Computed values

When ilmenite NaBiO3 (R-3) is calculated with r2SCAN+rVV10, the density is 6.61 g/cm³, the energy above competing phases is -11 meV/atom and the cohesive energy is 3.77 eV/atom. When it is measured, the density is 6.5 g/cm³ (given as relative density). We ran DFT (r2SCAN) on Pd3P (I-4) and found that its density is 10.15 g/cm³, its energy above competing phases is 46 meV/atom, its cohesive energy is 4.38 eV/atom and its states at Fermi level is 0.41 per eV per atom. Measurements on Pd3P (Pnma) find a density of 10.275 g/cm³ (x-ray). We ran DFT (r2SCAN) on tetragonal Dy1 Ru2 Si2 (#139) and found that its product of λ and the phonons' mean square energy in r2SCAN, with any correction for spin-orbit coupling is 209 meV² and its logarithmic mean energy of the phonons that couple in r2SCAN, with any correction for spin-orbit coupling is 19.6 meV. We ran Kwant, on bands from HSE06 with spin-orbit coupling on triclinic K2 O2 Pb1 (#2) (remark: or less) and found that its peak forward tunnelling current is -6 log₁₀ of A/cm². When hexagonal Au2 Ba1 (#191) is calculated with DFT (r2SCAN), the magnetic moment is 0.00 μB/atom. When the (112̄0) face of rhombohedral N2 Ti3 (#167) is calculated with DFT (r2SCAN), the surface energy is 2.70 J/m2. When cubic C1 Hf3 Zn3 (#227) is calculated with r2SCAN, from the optical spectrum, the plasma energy of the free electrons is 1.93 eV. When orthorhombic Cu1 Pt1 S3 Sb1 (#19) is calculated with DFT (r2SCAN), the lattice thermal conductivity along a at 300 K by the Boltzmann equation in r2SCAN is 2.03 W/(m K), the lattice thermal conductivity along b at 300 K by the Boltzmann equation in r2SCAN is 3.93 W/(m K), the lattice thermal conductivity along c at 300 K by the Boltzmann equation in r2SCAN is 2.25 W/(m K), the free path beyond which half of the heat is carried at 300 K by the Boltzmann equation in r2SCAN is 57.5 nm, the mean lattice thermal conductivity with one isotope of each element at 300 K by the Boltzmann equation in r2SCAN is 2.76 W/(m K) and the share of the heat-carrying phonons' scattering that is by four-phonon collisions at 300 K by the Boltzmann equation in r2SCAN is 15.1 %. When rhombohedral Ca1 Hf4 Se8 (#166) is calculated with DFT (r2SCAN), the root-mean-square Fermi velocity is 5.49 10⁵ m/s, the plasma frequency along a is 3.69 eV, the plasma frequency along b is 3.69 eV and the plasma frequency along c is 1.23 eV. We ran AMSET without the carriers' screening of phonons (r2SCAN's bands fitted to HSE06's, with spin-orbit coupling) on hexagonal Li2O2 (P63/mmc) and found that its share of polar phonons in the pure crystal's scattering of electrons at 300 K is 91 %, its ratio of the best axis's peak power factor with electrons at 300 K by AMSET to the worst axis's at that doping is 5.5, its peak power factor with electrons at 300 K by AMSET along the best axis is 4.5 μW/(cm K²), its conductivity with 10¹⁹ electrons per cm³ at 300 K by AMSET is 23 S/cm and its mobility with 10¹⁹ electrons per cm³ at 300 K by AMSET is 14 cm²/(V s). When theta-Al2O3 (C2/m) is calculated with DFT (r2SCAN), the formation energy is -3.29 eV/atom. As measured, Al2O3 (corundum, R-3c) has a formation enthalpy of -1670 kJ/mol (293 K). When monoclinic Fe1 O6 Sr1 Te1 (#5) (start: r²SCAN) is calculated with G0W0 from r2SCAN, the band gap by G0W0 from r2SCAN is 2.19 eV, the least direct gap within one spin by G0W0 from r2SCAN is 2.32 eV, the splitting of the conduction edge between the spins by G0W0 from r2SCAN is 0.00 eV and the splitting of the valence edge between the spins by G0W0 from r2SCAN is 0.00 eV.